First-principles data

compound & space group & case & method & remark & result \\
\hline
Pt(MeCp)Me3 adsorbed on bare β-Si3N4(0001) & - & coverage 0.67 per nm², reacted: split into PtC9H15 (on N and Si) and H (on N), 3 Pt-C and 1 C-H bonds opened & r²SCAN+rVV10 & not checked against measurements; the surface is metastable, as it has a lower form; other products may be lower & reactive adsorption energy from the gas (negative if exothermic) -7.44 eV \\
the aqueous cleavage of the Ge-O bond of Ge(OH)3-OSiH3 (a cluster model of SiGe's oxide) by H3PO4 & - & 6 further explicit waters, etchant at 1 mol/L, associative path & PBE0-D3(BJ)/SMD//B3LYP-D4 & this method missed its lab check; the change with temperature is unreliable & log10 of the Eyring rate per bond in s⁻¹ (80 °C, 1 mol/L of etchant) 3.5; log10 of the Eyring rate per bond in s⁻¹ (160 °C, 1 mol/L of etchant) 3.1 \\
HCO adsorbed on C$_{2}$H$_{5}$-precovered Ru(10$\bar{1}$5) with 5.9 C$_{2}$H$_{5}$ per nm² & - & 1.35 nm² cell & optB88-vdW//rev-vdW-DF2 & the same calculation in rev-vdW-DF2 missed its lab check on clean surfaces; the layer rearranges into a higher form than its reference, and a lower one may exist; the layer has a lower arrangement that the search missed; the search may have missed a lower arrangement of the layer & formation energy (against CH4(g), H2O(g) and H2(g)) 1.14 eV; change in adsorption energy from the clean surface (positive if weaker) 0.43 eV \\
oxygen vacancy in amorphous mixed In–Nb oxide, metal ratio In:Nb = 5:1 & - & Fermi level at the conduction band minimum, against ½O2 & DD-PBE0 & a learned potential made the glass; not checked against measurements; single trapped electrons weren't searched, and may be lower in hybrids; some of its traps are shallow in r2SCAN, and may ionise in a larger cell; at some sites another trap is over 1 eV lower & standard deviation over sites of the formation energy (charge 0) 0.64 eV \\
Si(100)-(2×1), with one H on each dimer atom & - & reaction Si-H* + SiH2(NEt2)2 → Si-NEt2* + SiH3(NEt2) (ligand's swap with surface hydrogen), 1.18 nm² cell & HSE06-D3(BJ)//r²SCAN+rVV10 with a ωB97M-V cluster correction & not checked against measurements; a higher saddle may lie on the way; a lower path may exist; crowded by its periodic images & activation barrier (from the adsorbed state) 1.25 eV; transition-state energy (relative to the separated reactants) 0.50 eV; reverse barrier (from the adsorbed products) 1.01 eV; overall barrier (largest rise from any state to a later one, desorption included) 1.25 eV \\
product complex of the gas-phase ligand exchange AlH(CH3)2 + Al(N(CH3)2)3 → AlH(N(CH3)2)(CH3) + Al(N(CH3)2)2(CH3) & - & singlet & r²SCAN-D4//ωB97X-D3(BJ) & not checked against measurements & enthalpy at 298 K relative to the separated reactants -243.8 kJ/mol \\
Ga$_{2}$O$_{3}$ in the amorphous phase & - & O atom (neighbours Ga at 1.82 Å (which has 5 O), Ga at 1.92 Å (5 O), Ga at 1.98 Å (5 O); 2.2 Å from the defect) at an O vacancy (charge 0; the missing O was bonded to 3 Ga; nearest metals Ga at 1.4 Å, Ga at 1.5 Å, Ga at 2.8 Å, Ga at 3.2 Å and Ga at 3.3 Å), 1 eV broadening, energy scale calibrated to ZnO's measured peak & r²SCAN with a full core hole & such values missed their lab check; a learned potential made the glass & onset of the O K-edge absorption (where the cross-section reaches 0.25 Mb) 533.05 eV; centroid of the O K-edge absorption (over 528 to 548 eV) 538.98 eV; peak energy of the O K-edge absorption (1st of 3 peaks) 535.0 eV; peak energy of the O K-edge absorption (2nd of 3 peaks) 538.6 eV; peak energy of the O K-edge absorption (3rd of 3 peaks) 540.8 eV \\
the reaction Ta(CH3OH)N* → TaN* + CH3OH* on N-terminated ε-TaN(10-11) & - & - & rev-vdW-DF2 & this method missed its lab check & activation barrier from the adsorbed reactant 0.98 eV \\
corundum (Al$_{2}$O$_{3}$) & - & complex formed by O-site N and Al-site Hf, charge -1, spin 1/2, about C1 symmetry, nucleus: O with 4 Al at 1.85 to 1.98 Å, 3.36 Å from the atom with the most spin & HSE06 & - & principal ¹⁷O hyperfine value (smallest in size) -10.8 MHz; principal ¹⁷O hyperfine value (middle in size) -10.9 MHz; principal ¹⁷O hyperfine value (largest in size) -14.5 MHz; core-polarization part of the isotropic ¹⁷O hyperfine coupling 0.53 MHz \\
fluorinated anatase TiO$_{2}$(101) at 10.3 F/nm² & - & reaction Ti(NMe2)4* → Ti vacancy + Ti(NMe2)4(g) at a top Ti atom (originally bonded to 4 O and 2 F), 1.16 nm² cell & rev-vdW-DF2//r²SCAN+rVV10 & not checked against measurements; a state may be metastable & desorption energy of the etch product 1.74 eV \\
a-In-Ga-O (cation ratio In:Ga = 2:1) & - & O atom (neighbours Ga at 1.91 Å (which has 5 O), In at 2.06 Å (6 O), In at 2.14 Å (6 O)), defect-free, quenched sample 7, 1 eV broadening, energy scale calibrated to ZnO's measured peak & r²SCAN with a full core hole & not checked against measurements; a learned potential made the glass & peak cross-section of the O K-edge absorption (1st of 4 peaks) 1.06 Mb; peak cross-section of the O K-edge absorption (2nd of 4 peaks) 0.76 Mb; peak cross-section of the O K-edge absorption (3rd of 4 peaks) 0.70 Mb; peak cross-section of the O K-edge absorption (4th of 4 peaks) 0.70 Mb \\
isolated Zr atom on substrate-free 1H-MoSe$_{2}$ single layer with two side-by-side through-thickness Se divacancies & - & - & r²SCAN+rVV10 & not checked against measurements; leaving the opening costs more; at its deepest site the atom has taken the place of one Mo, which it pushed off & barrier to pass through the sheet from its deepest site 0.83 eV \\
Zn on Ga's site near the interface of Si3N4 on the polar faces of GaN & - & 3.5 Å into the GaN from interface 1, the Ga face, (0001), of GaN against Si3N4 & HSE06 & one site in one model; shallow levels aren't counted & stable charge with the Fermi level at the VBM of GaN 0.00 e; stable charge with the Fermi level at the CBM of GaN -1 e \\
4H-CSi & - & complex formed by Si-site Sc and C-site F, 4H polytype, charge -1, spin 1/2, on the hexagonal site of Si and the quasi-cubic site of C, about Cs symmetry, nucleus: Sc with 1 F at 2.02 Å and 3 C at 2.13 to 2.17 Å, part of the defect and with the most spin & HSE06 & transition-metal guests' couplings missed their lab check & principal ⁴⁵Sc hyperfine value (smallest in size) 6.42 MHz; principal ⁴⁵Sc hyperfine value (middle in size) -17.7 MHz; principal ⁴⁵Sc hyperfine value (largest in size) 66.9 MHz; core-polarization part of the isotropic ⁴⁵Sc hyperfine coupling -24.6 MHz \\
amorphous In-Zn oxide (In:Zn = 1:3) & - & Zn atom (bonded to 4 O at 1.95 to 2.00 Å), defect-free, quenched sample 6 & r2SCAN & such values missed their lab check; a learned potential made the glass & quadrupole coupling C_Q of ⁶⁷Zn 24.1 MHz; field-gradient asymmetry η 0.51 \\
O$_{4}$SiZr & I4$_{1}$/amd, no. 141 & complex formed by an O vacancy defect and Zr-site Y, charge 0, spin 1/2, about Cs symmetry, nucleus: Zr with 7 O at 2.08 to 2.25 Å, 3.14 Å from the atom with the most spin & HSE06 & this charge is never the stable one; the isotropic part lacks core polarization & axial ⁹¹Zr hyperfine coupling b (A∥ = a + 2b) -2.72 MHz \\